First-principles data

crystal & space group & case & method & remark & result \\
\hline
Cd$_2$HgS$_2$Te & No. 8 & pressure: 3 GPa & hybrid DFT (HSE06) & - & mean atomic volume 27.2 Å³/atom \\
CrCo$_5$Cu$_2$ & No. 139 & - & DFT (PBEsol) & doubtful; without LO-TO splitting & ω$_{max}$(Γ) 268 1/cm \\
Na$_2$YAsO$_4$ & No. 10 & - & DFT (r2SCAN) & - & mean atomic volume 12.9 Å³/atom \\
SrSn3Ti4O12 & Amm2 & -1.5% uniaxial strain along [010] & DFT (r2SCAN) & - & longest Sn–X distance (X = first-shell neighbor) 2.360 Å; avg. transverse strain ε$_T$ 0.828 % \\